{"compound": "rutile TiO2", "system": "Tc_Ti, total magnetic moment 0 μB for q = +3 and 1 μB for q = +2", "method": "HSE06 + one-dimensional multiphonon theory", "remark": "depends on the cell's size; other routes probably dominate; such values missed their lab check badly, and real capture can be far faster", "direct NMP electron capture cross section, 300 K, charge state +3 [cm²]": 1.1e-20, "direct NMP electron capture cross section, 150 K, charge state +3 [cm²]": 6.8e-21, "direct NMP electron capture cross section, 450 K, charge state +3 [cm²]": 3.4e-20, "electron capture coefficient C_n at 300 K by direct multiphonon capture, initial charge state +3 [cm³/s]": 1.4e-13, "activation energy of the electron capture cross-section near 300 K, charge state +3 [eV]": 0.05}
{"compound": "GaSb", "space_group": "No. 216", "system": "PKA on the Sb sublattice, T = 0 K, 144 atoms, CN = 4 (Ga), initial velocity along [1 0.08 0.09], 55° off the PKA→bonded neighbor vector, impact parameter b = 1.6 Å to Ga 4.8 Å ahead", "method": "r2SCAN molecular dynamics", "maximum PKA displacement at a recoil energy of 6.91 eV [angstrom]": 1.91, "maximum PKA displacement at a recoil energy of 8.29 eV [angstrom]": 2.36, "maximum PKA displacement at a recoil energy of 9.95 eV [angstrom]": 3.01, "maximum PKA displacement at a recoil energy of 11.9 eV [angstrom]": 3.45, "maximum PKA displacement at a recoil energy of 13.1 eV [angstrom]": 3.76, "maximum PKA displacement at a recoil energy of 14.3 eV [angstrom]": 4.52}